Task: estimate the HSE06 result for Zr2NiGeSi (space group #12).
Answer: formation energy -0.97 eV per atom